At the GGA-PBE level, RuCuAl2 in P4/mmm (remark: without LO-TO splitting) shows a highest Γ-point phonon frequency of 396 cm⁻¹.

According to BLYP, Cs<sub>2</sub>LiLaF<sub>6</sub> in #225 (remark: without LO-TO splitting) has a highest Γ-point phonon frequency of 414 cm⁻¹.

At the GGA-PBE level, chalcopyrite CuAlTe<sub>2</sub> (+2.4% [110] uniaxial strain) (remark: without LO-TO splitting) shows a highest Γ-point phonon frequency of 302 cm⁻¹.

According to SevenNet-0 (machine-learned potential), RuCoSn<sub>8</sub> in #120 (remark: without LO-TO splitting) has a highest Γ-point phonon frequency of 167 cm⁻¹.